| formula | symmetry | case | method | formation energy with Fermi level in mid gap [eV] |
|---|---|---|---|---|
| CaY₂ZrO₆ (calcium yttrium zirconium oxide) | R3 | La incorporated on the Ca sublattice, in the growth that favours it most | r²SCAN with HSE06 band edges | -1.01 |